Simulation summary

| Formula | Space group | Case | Method | Remark | Result |
|---|---|---|---|---|---|
| orthorhombic La3CuO6 | No. 36 | neutral vacancy on the oxygen sublattice (VO) (site 4 of 4), 40-atom supercell | revPBE0 | - | calculated ε(lowest unoccupied) − ε(highest occupied) 2.720 eV; total magnetic moment per cell 6 μB; maximum atom-resolved spin moment 0.955 μB |
| triclinic In6N2PAs3 | No. 1 | - | HISS | - | calculated ε(lowest unoccupied) − ε(highest occupied) 0.196 eV |
| tetragonal In4NAs3 | No. 115 | neutral nitrogen self-interstitial (N_i), 32-atom supercell | HSE06 | doubtful: the moment doesn't fit the electron count, so bands are partly filled on this k-mesh | calculated ε(lowest unoccupied) − ε(highest occupied) 0.000 eV; total magnetic moment per cell 1.25 μB; maximum atom-resolved spin moment 0.296 μB |
| trigonal CsVMo2O8 | No. 147 | - | r²SCAN0 | - | calculated ε(lowest unoccupied) − ε(highest occupied) 2.731 eV; maximum atom-resolved spin moment 1.813 μB |
| monoclinic germanium selenide (GeSe) | No. 8 | neutral vacancy on the germanium sublattice (VGe) (3-fold site), 30-atom supercell | LC-ωPBE | - | calculated ε(lowest unoccupied) − ε(highest occupied) 4.221 eV |
| monoclinic In7P2Sb5 | No. 8 | - | HISS | - | calculated ε(lowest unoccupied) − ε(highest occupied) 0.058 eV |
| tetragonal AgIn3P2Te2 | No. 115 | germanium replacing indium (GeIn) (next to 2 P and 2 Te), substitution level 1/12 | HSE06 | - | calculated ε(lowest unoccupied) − ε(highest occupied) 0.000 eV |
| trigonal Rb2Sb2Al2O7 | No. 164 | hydrogen replacing oxygen (HO) (5-fold site), substitution level 1/14 | Hartree-Fock | - | calculated ε(lowest unoccupied) − ε(highest occupied) 8.122 eV |